## quartz (SiO₂) [P3₂21], Ga–As complex (Ga(Si)–As(Si)), ground-state configuration in each charge state
DD-r2SCAN results
remark: the pair may not be bound; not checked against measurements
relaxation volume in charge state -2 with the Fermi level at the valence band maximum: 25.9 Å^3
relaxation volume in charge state -2 with the Fermi level at the conduction band minimum: -15.4 Å^3
sensitivity of the defect formation energy to biaxial tensile strain in the (001) plane, charge state -2, electron chemical potential at the VBM: -69 meV/%
strain derivative of the defect formation energy for uniaxial stress along [100] (tensile strain positive), charge state -2, EF at the VBM, minimum over defect orientations: -51 meV/%
upper limit over orientations of the formation energy vs. tensile strain slope, uniaxial stress along [100], charge -2, Fermi energy at the valence band edge: -4 meV/%

## gas-phase metathesis of Nb(CH₃O)₅ with SiH₃N(CH₃)₂ to form Nb(N(CH₃)₂)(CH₃O)₄ and SiH₃OCH₃
transition-state theory with Eckart tunneling on PBE0-D3(BJ)//ωB97X-D3(BJ) results
remark: not checked against measurements; overstated, as the saddle lies below the reactants
log10 of the high-pressure-limit rate constant (cm³ molecule⁻¹ s⁻¹) at 100 °C: -16.9
log10 of the high-pressure-limit rate constant (cm³ molecule⁻¹ s⁻¹) at 200 °C: -16.9
log10 of the high-pressure-limit rate constant (cm³ molecule⁻¹ s⁻¹) at 300 °C: -16.8
log10 of the high-pressure-limit rate constant (cm³ molecule⁻¹ s⁻¹) at 400 °C: -16.7

## Pt₂Al₃ [P-3m1], free-standing (01-12) slab, 0.85 nm thick,, 12-layer slab
PBEsol on rescaled r2SCAN geometries results
electronic density of states at the Fermi energy, N(EF): 0.368 states/(eV atom)

## sapphire (Al₂O₃), Ge substitutional on Al, N↑ − N↓ equivalent to 0 μB at q = +1 and 1 μB at q = 0
DD-r2SCAN results
remark: one charge is never the lowest (negative U)
ε(1+/0) − Ev: 7.22 eV
Ec − ε(1+/0): 2.93 eV

## wurtzite Al₀.₆₇Sc₀.₃₃N(0001) film sandwiched between Ti-terminated TiN(111) electrodes under short-circuit conditions, 8 cation planes thick, ordered alloy with zigzag chains of the rarer cation, rock-salt TiN strained to fit the film, abrupt single-domain model, with Nb in place of the metal of the electrode's first plane at its top interface, polarized away from the top interface, at the interface that the polarization points away from
r2SCAN+rVV10 results
remark: not checked against measurements; the electrode is strained by up to 5.6%
areal number density of film N to electrode Nb contacts: 25.3 per nm²
shortest contact distance between film N and electrode Nb atoms: 2.30 angstrom
average N(film)–Nb(electrode) contact distance: 2.37 angstrom
areal number density of film Al to electrode Nb contacts: 14.5 per nm²
shortest contact distance between film Al and electrode Nb atoms: 2.70 angstrom
average Al(film)–Nb(electrode) contact distance: 2.92 angstrom

## a-InGaZnO₄ obtained at a quenching rate of 3 K ps⁻¹, O atom (bonded to 1 In, 2 Ga and 1 Zn; to 1 In, 1 Ga and 2 Zn without the defect; 3.15 Å from the defect) at an O vacancy (charge +2; the missing O was bonded to 2 In and 1 Ga; nearest metals Ga at 2.3 Å, In at 2.5 Å, Zn at 2.6 Å, In at 2.9 Å and Zn at 3.2 Å)
r²SCAN results
remark: such values missed their lab check; a learned potential made the glass; includes a lasting rearrangement of the glass
¹⁷O C_Q: 2.76 MHz
EFG asymmetry parameter η: 0.37

## OsAl [Pm-3m], free-standing (110) slab, 1.48 nm thick,, 7-layer slab
r²SCAN results
electronic density of states at the Fermi energy, N(EF): 0.756 states/(eV atom)

## adsorbate-free anatase TiO₂(101), etch step F2(g) → F (on 1 O) + F (on 1 Ti) (F2 breaking its F-F bond), cell area 1.16 nm²
r2SCAN+rVV10 results
remark: not checked against measurements
energy change on adsorption of the intact reactant (negative if bound): -0.30 eV
product energy relative to the separated reactants: -2.15 eV

## CuInP₂S₆-type CuInP₂Se₆ monolayer, biaxial strain ε = -1%, optimized from a polar starting geometry, P↑
HSE06 on r2SCAN+rVV10 geometries results
remark: not checked against measurements
theoretical band-gap energy: 2.10 eV

## Ru₂Al₃ [I4/mmm], Os dissolved, Δμi ≤ 0 and vacancy E_f ≥ 0 as the only bounds on the rich limits, no limits from other compounds
optB86b-vdW on r2SCAN geometries results
remark: the same calculation in r2SCAN missed its lab check; this route is in doubt
Ru-rich equilibrium activation enthalpy of diffusion via V_Ru, with its most stable site as the zero of energy: 5.32 eV
Ru-rich equilibrium activation enthalpy of diffusion via V_Al, with its most stable site as the zero of energy: 3.19 eV
Al-rich equilibrium activation enthalpy of diffusion via V_Ru, with its most stable site as the zero of energy: 3.65 eV
Al-rich equilibrium activation enthalpy of diffusion via V_Al, with its most stable site as the zero of energy: 7.09 eV

## reactant complex of the gas-phase abstraction Sc(Me-amd)Cp2 + H → Sc(CH3NC(CH3)NCH2)Cp2 + H2, doublet; Me-amd: N,N'-dimethylacetamidinate
ωB97X-D3(BJ) results
scissile C–H bond distance: 1.10 angstrom
carbon-hydrogen bond order from Mayer analysis for the bond that the reaction breaks: 0.96
hydrogen–hydrogen distance for the bond formed by the reaction: 3.30 angstrom
bond order (Mayer) of the H-H bond created by the reaction: 0.00

## non-crystalline In-Zn oxide of metal composition In:Zn = 5:1, pristine
r2SCAN with semicore states results
remark: such values missed their lab check; a learned potential made the glass
mean absolute C_Q(¹⁷O), avg. of 7 quenched samples: 2.93 MHz
mean absolute ¹⁷O quadrupolar coupling constant C_Q (minimum of 7 quenched samples): 2.84 MHz
upper end of the range of mean ¹⁷O C_Q magnitudes across 7 quenched samples: 3.02 MHz
1σ dispersion of the mean absolute C_Q(¹⁷O) over 7 quenched samples: 0.07 MHz
mean magnitude of the ⁶⁷Zn nuclear quadrupole coupling constant C_Q, averaged over 7 quenched samples: 21.3 MHz
minimum mean magnitude of the ⁶⁷Zn nuclear quadrupole coupling constant C_Q over 7 quenched samples: 18.9 MHz

## AlN(0001), with three F for every four top Al atoms, O atom (bonded to 2 H, and to Al of the surface; donating 2 H bonds to F) of intact adsorbed H2O, coverage 1.00 per nm²
PBEsol ΔSCF on r2SCAN+rVV10 geometries results
remark: its lab check passed, but had no case like this; the slab has an unscreened polarization field; the slab's own field lowers the top's lines by roughly 0.55 eV against the substrate's; a bond of the surface opens
BE(O 1s) relative to E_vac of the surface prior to adsorption (single-line experimental calibration): 540.39 eV

## amorphous-phase Ga₂O₃, O atom (bonded to 3 Ga at 1.83 to 1.89 Å) (the 3rd highest in coupling of 3 such), melt-quench model no. 6, without defects
r²SCAN results
remark: such values missed their lab check; a learned potential made the glass
¹⁷O C_Q: 5.99 MHz
EFG asymmetry parameter η: 0.43

## the reaction SiCl* + H* → HCl* + Si* on Co/Si-terminated CoSi2(110)
harmonic transition-state theory on optB88-vdW//rev-vdW-DF2 results
remark: the same calculation in rev-vdW-DF2 missed its lab check on barriers
lg(kf/s⁻¹) at 200 °C, site-normalised, unit coverages: -6.4
lg(kf/s⁻¹) at 300 °C, site-normalised, unit coverages: -2.8
lg(kf/s⁻¹) at 400 °C, site-normalised, unit coverages: -0.4
log₁₀(k_−1/s⁻¹), reverse step, per site with θ = 1 for each reacting adsorbate, T = 300 °C: 8.1

## GaN, F–Be complex (F(N)–Be(Ga)), ground-state configuration in each charge state
HSE06 results
remark: not checked against measurements
relaxation volume in charge state -1 with the Fermi level at the valence band maximum: -2.1 Å^3
relaxation volume in charge state -1 with the Fermi level at the conduction band minimum: -8.2 Å^3
sensitivity of the defect formation energy to biaxial tensile strain in the (001) plane, charge state -1, electron chemical potential at the VBM: 52 meV/%
strain derivative of the defect formation energy for uniaxial stress along [100] (tensile strain positive), charge state -1, EF at the VBM, minimum over defect orientations: -48 meV/%
upper limit over orientations of the formation energy vs. tensile strain slope, uniaxial stress along [100], charge -1, Fermi energy at the valence band edge: 149 meV/%

## shorted MIM capacitor with a wurtzite Al₀.₆₇Sc₀.₃₃N(0001) dielectric and Mo(110) electrodes, 8 cation planes thick, ordered alloy with zigzag chains of the rarer cation, bcc Mo strained to fit the film, abrupt single-domain model, with 1 N removed and 1 O added for each outermost cation at its top interface, polarized toward the top interface, planes counted from the interface that the polarization points away from
r2SCAN+rVV10 results
remark: not checked against measurements
out-of-plane polar cation–anion displacement δz in cation plane 7: 0.50 angstrom

## O-vacancy defect near the interface between SiO₂ and GaN(1-100), a-SiO₂ side, 0.7 Å from interface 1, local coordination 1 Ga + 1 Si
HSE06 results
remark: one site in one model; this method missed its lab check; includes rebonding
position of the vertical +1 → 0 level above the top of the valence band of GaN: 3.69 eV
relaxation energy after the vertical transition from charge +1 to 0: 2.49 eV
position of the vertical 0 → +1 level above the top of the valence band of GaN: 0.04 eV
relaxation energy after the vertical transition from charge 0 to +1: 1.16 eV
configuration-coordinate difference ΔQ between the +1 and 0 charge states: 7.1 amu^½ Å

## Si(111):H (one H atop each top-layer Si atom) at an added H coverage of 10.4 per nm², reaction 1/2 H2(g) → H(surface), 1.15 nm² supercell
RPBE//r2SCAN+rVV10 results
remark: r2SCAN+rVV10 missed its lab check on metals; a rebuilt layer, which a real surface needn't reach
incremental reaction energy, averaged from 6.9 per nm² up to this coverage: -0.10 eV

## Mg_Ga substitutional defect at the 180° DW on (11-20) in wz-GaN, armchair IDB, q = -1, 114 Å² of boundary per defect
LDA on r2SCAN+rVV10 geometries results
remark: not checked against measurements; uncorrected for its images' field, which can attract the wall
energy of attraction between the defect and the domain wall (negative if they repel): 0.042 eV
magnitude of the defect energy difference between the two domains: 0.000 eV

## interstitial F in the subsurface of Si/Ti-terminated TiSi(210), axes b < c < a, 1.0 F atoms/nm², most stable site up to 2.15 Å deep
BEEF-vdW on rescaled rev-vdW-DF2 geometries results
remark: the same calculation in rev-vdW-DF2 missed its lab check on pure metals; a host atom moved far off its site
energy change on inserting one F atom into the solid from gaseous HF with evolution of ½ H₂ gas (negative if energy is released): 1.49 eV
energy difference ΔE with respect to F at the surface adsorption site: 2.96 eV

## non-crystalline Ga-Zn oxide of metal composition Ga:Zn = 5:1, O atom (bonded to 3 Ga; 2.80 Å from the defect) at interstitial H (charge -1; as H on metal; nearest metals Ga at 1.5 Å, Ga at 2.7 Å, Ga at 2.8 Å, Ga at 3.2 Å and Zn at 3.4 Å)
HSE06 on r2SCAN geometries results
remark: such values missed their lab check; a learned potential made the glass; usually not the lowest form at this charge
¹⁷O C_Q: 5.61 MHz

## the aqueous cleavage of the Si-O bond of Si(NH2)3-OSiH3 (a cluster model of silicon oxynitride) by HF2⁻ with NH4⁺, 3 further explicit waters, etchant at 1 mol/L, its parts already together, associative path
r2SCAN-D4/SMD//B3LYP-D4 results
remark: this method missed its lab check; probably overstates the barrier, as another protonated group would leave first
overall free-energy barrier ΔG‡ (25 °C, largest climb from the reactants or any earlier minimum, even an off-pathway one): 96.4 kJ mol⁻¹
per-bond log10 TST rate (rate in s⁻¹) for 1 M preassociated etchant at T = 25 °C: -4.1

## amorphous In-Ga oxide (In:Ga = 2:1), O atom (bonded to 1 In and 2 Ga; 3.30 Å from the defect) at interstitial H (charge +1; as a hydroxyl; nearest metals In at 2.5 Å, In at 2.7 Å, In at 2.7 Å, In at 2.8 Å and In at 2.9 Å)
HSE06 on r2SCAN geometries results
remark: such values missed their lab check; a learned potential made the glass
¹⁷O C_Q: 5.61 MHz

## interstitial Cl in amorphous In-Zn oxide (In:Zn = 2:1), at a site where it rests at charge -1 as a chloride ion, with Cl bonded to Zn at 2.23 Å, In at 2.79 Å, Fermi level at the conduction band minimum, against ½Cl2
HSE06 (relaxed in HSE06) results
remark: a learned potential made the glass; not checked against measurements; one site in one model
formation energy in charge state -1: -0.45 eV

## insertion channel of the gas-phase SiF₂ + Ta(CH₃)₃Cl₂ reaction leading to Ta(SiF₂CH₃)(CH₃)₂Cl₂
ωB97X-D3(BJ) results
Hirshfeld partial charge on Ta in the reaction product: 0.57 e
Hirshfeld partial charge on Si in the reaction product: 0.34 e

## reaction HI* → H* + I* on Si-terminated Mo₃Si(110) precovered with 6.7 I per nm², supercell area of 1.35 nm²
rev-vdW-DF2 results
remark: this method missed its lab check on clean surfaces' barriers; it binds differently on the clean surface
transition-state destabilisation relative to the clean surface, both energies referenced to the gas (positive = less stable): 0.61 eV

## NiGe [Pnma], MnP-type, b < a < c, uniaxial tension along [010], all other stress components relaxed
r²SCAN results
frequency of the softest non-translational phonon mode in a small supercell under 11.2% tensile strain (negative values denote imaginary modes): 1.95 THz

## ionization of [La(NO₃)(H₂O)₇]²⁺ in water to H⁺ and the conjugate base [La(NO₃)(OH)(H₂O)₆]⁺, ligand, in any protonation state: nitrate
ωB97M-V/C-PCM//B3LYP-D4 with no outer waters and a literature proton hydration energy results
remark: the same calculation in ωB97M-V/SMD missed its lab check
acid dissociation constant (pKa) at 25 °C: 4.9

## amorphous In-Ga-Zn-O (In:Ga:Zn = 3:2:1), O atom (of a hydroxyl; neighbours Ga at 1.82 Å (which has 4 O), In at 2.20 Å (4 O); H at 0.979 Å; 0.98 Å from the defect) at interstitial H (charge -1; as a hydroxyl; nearest metals Ga at 2.4 Å, In at 2.8 Å, In at 3.0 Å, In at 3.2 Å and Ga at 3.2 Å)
LAK on r2SCAN geometries results
remark: such values missed their lab check; a learned potential made the glass; it may ionize in a larger cell; metals trap two of the electrons, and in HSE06 such forms are almost never as stable as charge +1; includes a lasting rearrangement of the glass; the sign means little, as η is near 1
¹⁷O C_Q: -6.84 MHz
EFG asymmetry parameter η: 0.97

## the gas-phase protolysis RhCl3 + CH3C(O)OH → Rh(CH3C(O)O)Cl2 + HCl
ωB97M-V//ωB97X-D3(BJ) results
remark: this method missed its lab check on activation energies; the saddle lies below the separated products; a ground state's spin is unsure
H(TS) − H(separated reactants) at 298 K on the singlet (S = 0) surface: -37.8 kJ mol⁻¹

## amorphous Si2N2O with 1.7 NH2, 3.4 OH and 3.4 NH per nm², etch step (*N)(*O)2Si(NH2) + HF(g) + NH3(g) → (*N)(*O)2SiF + NH3(g) + NH3(g) (HF replacing NH2, with NH3 as the proton's relay), at the Si that starts bonded to O at 1.63, O at 1.64, N at 1.71 and N at 1.72 Å, whose 1.71 Å bond breaks, 1.18 nm² cell
rev-vdW-DF2//r2SCAN+rVV10 results
remark: r2SCAN+rVV10 missed its lab check on barriers; a higher saddle may lie on the way; its edge-sharing tetrahedra may be unusually reactive; one patch of a glass that a learned potential made; one site of one small amorphous model; the saddle covers only a later part of the step; the saddle may be that of another motion; the surface is metastable, as it has a lower form
transition-state energy relative to the separated reactants: -1.25 eV
overall reaction barrier, taken as the greatest climb from any state to a later one on the energy profile including desorption: 1.27 eV